Simulation summary

* Ge-adatom defect on free-standing monolayer GeS in the puckered phase: r²SCAN+rVV10 (remark: such values missed their lab check) (+2/+1) CTL above the VBM -0.06 eV, (+2/+1) CTL below the CBM 2.04 eV, absolute (+2/+1) transition level (vacuum level = 0) -5.39 eV, (+1/0) CTL above the VBM 0.58 eV, (+1/0) CTL below the CBM 1.40 eV, absolute (+1/0) transition level (vacuum level = 0) -4.75 eV